Simulation summary

Calculations on an isolated system of one neutral chlorine atom and one neutral osmium atom (state: lowest found, energy reference: free atoms) with scalar-relativistic MP2 (remark: not checked against measurements; lacks spin-orbit coupling, which matters here) yield an interaction potential at an internuclear distance of 1.6 Å of 3.778 eV, an interaction potential at an internuclear distance of 1.8 Å of -1.488 eV and an interaction potential at an internuclear distance of 2 Å of -3.114 eV.
Calculations on the gas-phase dissociative ionization e⁻ + Ir(Me-amd)(CO) → Ir(Me-amd) + CO⁺ + 2 e⁻ (Me-amd: N,N'-dimethylacetamidinato) with PBE0-D3(BJ)//ωB97X-D3(BJ) (remark: not checked against measurements) yield a 0 K thermochemical limit for the reaction of 17.38 eV.
Calculations on cleavage along a (111) plane decorated with He interstitials in Al (space group Fm-3m) (helium sheet concentration 3.63/nm², equivalent to 1 in every 4 primitive planar cells, neutral supercell, split at an interlayer distance of 2.30 Å and then relaxed, He on the exposed face) with DFT (r2SCAN) (remark: the height means little; the guest has left the surface) yield a He height above the topmost host atom of 5.26 Å.
Calculations on Rh(CH3C(O)CHC(CH2)O)(acac)2 adsorbed on Rh(211) (acac: acetylacetonate) with rev-vdW-DF2 yield a shortest adsorbate-surface Rh-Rh bond length of 2.72 Å, a d_min(C–Rh), adsorbate C to surface Rh of 2.12 Å, a d_min(O–Rh), adsorbate O to surface Rh of 2.04 Å, a max. C-C bond length (adsorbate) of 1.51 Å, a longest Rh-O bond length in the adsorbate of 2.10 Å and a longest C-O bond length in the adsorbate of 1.32 Å.
With r2SCAN+rVV10, we obtain for PbTiO3 crystallized in a perovskite lattice ((001) film at +3% biaxial strain, space group Pmc21) (remark: not checked against measurements; functionals give different space groups) a computed VBM–CBM gap of 2.50 eV.
With LAK on r2SCAN geometries, we obtain for an O atom (bonded to 1 Ga and 2 Zn; 3.47 Å from the defect) at an O vacancy holding two H (charge +2; as one H on metal and a hydroxyl; the missing O was bonded to 1 Ga and 3 Zn; nearest metals Zn at 1.8 Å, Zn at 1.9 Å, Zn at 2.7 Å, Ga at 3.1 Å and In at 3.4 Å) in am-InGaZnO4 (remark: such values missed their lab check; a learned potential made the glass) a ¹⁷O quadrupole coupling C_Q (eQV_zz/h) of -3.00 MHz.
With HSE06 on r2SCAN geometries, we obtain for P63mc 4H-SiC with 1.56% substitution of Si by B (7.6×10²⁰ cm⁻³) (periodically repeated neutral dopants, h site coordinated by 4 C, r2SCAN lattice constants of the pristine host, site symmetry 3m, no SOC) (remark: this method missed its lab check; another form is close in energy, and other methods may prefer it) a hole Drude effective mass of 1.02 m0 and a bare plasma energy of 1.01 eV.
With HSE06-D3(BJ)//r2SCAN+rVV10, we obtain for the reaction O-Hf(C5H5)(NMe2)2* + O3 → O-Hf(NMe2)2(C5H5O3)* (oxidant's insertion; following O-H* + HfCp(NMe2)3 → O-Hf(C5H5)(NMe2)2* + HNMe2; the grafted Hf is bonded to two O of the surface) on hydroxylated HfO2 (monoclinic) (-111), 2.3 terminal + 2.3 bridging OH/nm^2 (A = 1.31 nm² per surface cell) (remark: not checked against measurements; a barrierless path may exist; one determinant describes ozone poorly) an energy barrier measured from the adsorbed state of 0.45 eV, a TS energy vs. separated reactants of 0.34 eV and an activation energy of the reverse reaction of 1.53 eV.
Calculations on the electron-induced loss of a singly charged hydrogen cation from gas-phase PO2H leaving neutral PO2 and 2 free electrons with CCSD(T)//ωB97X-D3(BJ) (remark: not checked against measurements) yield a 0 K thermochemical limit for the reaction of 17.04 eV.
With hybrid DFT (HSE06), we obtain for NH_Se defect in free-standing single-layer 2H-WSe2 (remark: such sites, shapes and spins missed their lab check) a net spin magnetic moment (q = 0) of 0.0 Bohr magnetons.
Calculations on the etch step (*NH)(*O)2SiF + HF(g) + HF(g) → (*O)2SiF2···*NH2 + HF(g) (HF adding across the Si-N back bond, with a second HF as the proton's relay; NH in place of one of the site's O neighbours) on α-cristobalite SiO2(101) with 4.9 single silanols per nm² (1.63 nm² cell) with HSE06-D3(BJ)//r2SCAN+rVV10 (remark: r2SCAN+rVV10 missed its lab check on barriers; a better way to the gas may need less) yield an E_a,overall (largest rise from any state to a later one, incl. desorption) of 0.76 eV.
With ωB97M-V//ωB97X-D3(BJ), we obtain for the gas-phase dissociative ionization e⁻ + SeMe(vinyl) → Se(vinyl)⁺ (rearranged) + CH3 + 2 e⁻ (remark: not checked against measurements; a ground state's spin is unsure) a 0 K thermochemical limit for the reaction of 11.13 eV.
Calculations on Ca on C's site in C (space group Fd-3m) with DFT (r2SCAN) (remark: this charge state isn't settled) yield a Bader charge of the Ca atom in charge state 0 of 1.07 e.
With optB88-vdW//rev-vdW-DF2, we obtain for the surface reaction W(OH)(ads) + H(ads) → W(ads) + H2O(ads) on W(110) (remark: the same calculation in rev-vdW-DF2 missed its lab check; the saddle is only one stage's, and another may be higher; DFT didn't follow the whole path) an activation energy relative to the separately adsorbed reactants of 1.90 eV.
With ωB97X-D3(BJ), we obtain for gaseous TiBr2⁺ (doublet, cation of: titanium dibromide) a harmonic normal-mode frequency no. 1 of 3 counted from the lowest of 62 cm-1, a harmonic normal-mode frequency no. 2 of 3 counted from the lowest of 361 cm-1 and a harmonic normal-mode frequency no. 3 of 3 counted from the lowest of 462 cm-1.
With DD-RSH-CAM, we obtain for Fe at an interstitial site (Fe_i) in cubic BAs (remark: a lower state may be missing; less sure for a partly filled d or f shell; this method missed its lab check) an ε(0/1+) − E_v of 1.19 eV and an E_c − ε(0/1+) of 0.60 eV.
With HSE06-D3(BJ)//r2SCAN+rVV10, we obtain for the reaction [C5HF6O2]* + MoO2Cl2 → Cl* + [C5HF6O2]MoO2Cl at a full inhibitor layer of hexafluoroacetylacetone (enol) (bound by Hhfac + NH2* → C5HO2F6* + NH3; 1.7 per nm²), less one molecule per cell, on amorphous Si3N4 with 4.3 NH2 and 4.3 NH per nm² (1.16 nm² cell) (remark: not checked against measurements; its edge-sharing tetrahedra may be unusually reactive; one patch of a glass that a learned potential made; the slab has a lower form) an apparent activation energy relative to the separated reactants of 1.30 eV, a reaction barrier from the adsorbed state of 2.68 eV, a reaction energy with the products still adsorbed, referenced to the separated reactants of -0.35 eV and a net reaction energy with reactants and products at infinite separation of 0.46 eV.
With r2SCAN+rVV10, we obtain for wurtzite Al0.75Sc0.25N with B on 8.33% of the cation sites ((0001) film at -3% biaxial strain, one quasi-random Al32Sc12B4N48 cell) an average Bader charge per Al atom of 2.50 e, an average Bader charge per B atom of 2.26 e, an average Bader charge per Sc atom of 1.87 e and an average Bader charge per N atom of -2.32 e.
Calculations on polar o-HfO2 with 3.12% of the cations replaced by Sr and 1.56% of the O sites left vacant as compensation (one Hf31SrO63 quasi-random supercell as a single-domain (111) film, equibiaxial strain of 0%, Voigt axes set with 1 on the long axis and 3 on the polarization vector counted from the fluorite structure) with DFT-PBEsol (remark: not checked against measurements) yield a stiffness coefficient C44 of 87 GPa, a stiffness coefficient C55 of 84 GPa and a stiffness coefficient C66 of 119 GPa.
With DFT-PBEsol, we obtain for the (21-32) twin boundary in WC-type WC (remark: not checked against measurements) a work of separation (W_sep) of 5.42 J/m².
Calculations on the gas-phase dissociative ionization e⁻ + Mo(NtBu)H → Mo(NtBu) + H⁺ + 2 e⁻ with CCSD(T)//ωB97X-D3(BJ) (remark: not checked against measurements; some of this molecule's thresholds have a large triples correction; a ground state's spin is unsure; spin-contaminated) yield a 0 K thermochemical limit for the reaction of 16.50 eV.
With transition-state theory on ωB97M-V//r2SCAN+rVV10, we obtain for the reaction Ru(chd)(CO)3 → Ru(chd)(CO)2* + CO (Ru(chd)(CO)3 = tricarbonyl(1,3-cyclohexadiene)ruthenium) on H-passivated Si(100)-2×1 with each dimer atom bonded to one H (1.18 nm² supercell, gas pressure 10 Pa) (remark: r2SCAN+rVV10 missed its lab check on sticking probabilities) an Arrhenius E_a of the reaction from the adsorbed state at 250 °C of 1.49 eV, a log k (base 10, k in s⁻¹) for the surface reaction from the adsorbed state at 250 °C of -0.7, a log10 of the back-reaction rate constant in s⁻¹ at 250 °C of 2.0 and a log10 of the reactive sticking coefficient at 250 °C of -13.8.
With rev-vdW-DF2, we obtain for the (011) face of rhodium silicide RhSi (space group Pnma) (outer planes as cut: Rh2/Rh2/Si2/Si2 at depths of 0.0/0.3/1.0/2.1 Å, axes: 5.6 × 3.1 × 6.4 Å) (remark: not checked against measurements) an E_vac − E_F of 4.94 eV.
With r2SCAN+rVV10, we obtain for the reaction OH* + AcOH → OAc* + H2O (AcOH = acetic acid) on amorphous MoO3 with 4.1 OH per nm² (a model of molybdenum's native oxide) (1.46 nm² cell) (remark: one patch of a glass that a learned potential made) a Bader charge of the reacting Mo atom at the transition state of 2.78 e and a Bader charge of the reacting H atom at the transition state of 0.65 e.
Calculations on tetragonal (P4mm) BaTiO3(001) sandwiched between short-circuited Au(001) electrodes (16 cation planes thick, ending in TiO2 below and BaO above, fcc Au strained to fit the film, abrupt single-domain model, polarized toward the top interface) with r2SCAN+rVV10 (remark: not checked against measurements; a band edge is near the Fermi level in r2SCAN+rVV10, so carriers may spill into the film) yield a normalized out-of-plane polarization P/P_bulk in the middle of the film of 103 %.
With rev-vdW-DF2, we obtain for the reaction SiHCH2CHCH2* → SiCH2CHCH2* + H* on Si-terminated IrSi(011) (axes b < a < c) a d_TS(Si-H), breaking bond of 2.02 Å, a modulus of the imaginary harmonic frequency of the transition structure on a rigid slab of 338 cm-1, a net QTAIM charge on the adsorbate in the transition state of -0.28 e and a ZPVE correction to the forward barrier height of -0.07 eV.
With ωB97M(2)//PBE0-D3(BJ), we obtain for the gas-phase reaction SiMe(OMe)3 + NH3 → Si(NH2)(OMe)3 + CH4 (remark: not checked against measurements; the barrier from the reactants' complex may be much higher) a ΔH^‡ at 298 K for one step, referenced to isolated reactants of 211.7 kJ/mol.
Calculations on the reaction AsH3(g) → AsH2* + H* (dissociative adsorption; AsH2 goes to the Ge atom and H to the Sn atom) at neighbouring atoms of two dimers in one row (bare Ge and bare Sn) on clean Ge(001)-(2×1) surface (A = 2.56 nm² per surface cell) with HSE06-D3(BJ)//r2SCAN+rVV10 (remark: not checked against measurements; the adsorbed state is at another site) yield a pre-reaction adsorption energy, negative when bound of -1.02 eV.
Calculations on the gas-phase bond fission of GaHBr2 yielding GaHBr + Br with PBE0-D3(BJ)//ωB97X-D3(BJ) (remark: not checked against measurements) yield a BDE at 0 K of 3.69 eV.
Calculations on interstitial H in Ag (space group Fm-3m) with DFT (r2SCAN) yield a relaxation volume in a 216-site supercell of 3.3 Å^3, a d_min(defect–Ag) of 2.09 Å and a Q_Bader(H), defect atom of -0.20 e.
With r2SCAN+rVV10, we obtain for Sn_Nb at the 180° (11-20) DW in R3c-LiNbO3 (Y-wall geometry, charge state -1, defect at (0, 0, 0) in the paraelectric parent's rhombohedral setting, one defect per 82 Å² of wall area) (remark: not checked against measurements; uncorrected for its images' field, which can attract the wall) an E_b to the domain wall (positive if attractive) of 0.143 eV and an unsigned energy difference of the defect between the two domains of 0.000 eV.
Calculations on (Mg, Ti)-codoped w-AlN with Mg on 16.7% and Ti on 16.7% of cation sites ((0001) epitaxial film, 0% biaxial strain, alloy modeled by one Al32Mg8Ti8N48 SQS) with r2SCAN+rVV10 (remark: not checked against measurements) yield an a lattice parameter of 3.186 Å and a lattice constant c of 5.005 Å.